DFT results

crystal & symmetry & case & theory & result \\
\hline
Gd3Al5O12 & P-3m1 & - & r²SCAN & shear modulus 78 GPa; Young's modulus 206 GPa \\
Th$_{3}$Ga$_{2}$S$_{2}$ & Immm, No. 71 & - & r²SCAN & shear modulus 33 GPa; Young's modulus 87 GPa \\
Ca2AgTaO6 & P21/m & - & r²SCAN & volume 12.9 Å³/atom \\
Ni$_{4}$Si$_{7}$C & P$\bar{4}$3m, No. 215 & - & r²SCAN & density 4.93 g/cm³; energy above competing phases 374 meV/atom; cohesive energy 4.92 eV/atom; states at Fermi level 0.27 per eV per atom \\
Sc$_{2}$TiAl & Fm$\bar{3}$m, No. 225 & - & r²SCAN & net moment 0.00 μB/atom \\
BaPbO$_{2}$ & C2/c, No. 15 & - & r2SCANh & calculated least direct gap 2.75 eV; density 7.85 g/cm³; energy above competing phases 65 meV/atom \\
CaSn2 & P63mc & - & r2SCAN+rVV10 & energy of formation -0.55 eV/atom \\
SbO(AsO$_{4}$) & C2/c, No. 15 & (100) slab & r²SCAN & surface energy 1.01 J/m2 \\
Fe$_{2}$Co$_{13}$ & P$\bar{1}$, No. 2 & - & the RPA on the volume (on r2SCAN's orbitals) & volume by the RPA 11.15 Å³ per atom \\
Co4Rh7Zn2Ga6Ge & P4/mmm & double counting: fixed, bands: r2scan, kelvin: 600 & r2SCAN+DMFT at 600 K with a fixed double counting & magnetic ions' share of the states at the poorer edge of the gap by DMFT, taken as 0 if there is no gap or a wide band sets it 0.00 % \\
Li$_{4}$BaAl$_{2}$P$_{4}$ & Immm, No. 71 & - & r²SCAN & energy of formation -0.94 eV/atom \\
Mn$_{7}$Ge$_{3}$ & Cmcm, No. 63 & - & r2SCAN+rVV10 & largest atomic moment 3.75 μB; magnetisation 0.00 T; size of the spin polarisation at Fermi level 0.00 %; lead of parallel spins over the best other order -53.2 meV per magnetic atom \\